First-principles data

| formula | system | theory | remark | metal gate/oxide interface bond density for Mo-Al bonds [per nm²] | mean electrode-to-oxide Mo-Al bond length [angstrom] | metal gate/oxide interface bond density for Mo-O bonds [per nm²] | mean electrode-to-oxide Mo-O bond length [angstrom] |
|---|---|---|---|---|---|---|---|
| symmetric Mo(110)/a-Al$_{2}$O$_{3}$/Mo(110) capacitor structure | interface 1 | r²SCAN | one small model of the interface | 9.8 | 2.82 | 15.1 | 2.21 |